Calculated properties

formula  symmetry  method  nearest-neighbour bond length d(Mn–O) [Å]  nearest-neighbour bond length d(W–O) [Å]  nearest-neighbour bond length d(Cr–O) [Å]
MnCr$_2$WO$_8$  Cmmm  r²SCAN+U  1.87  1.91  1.92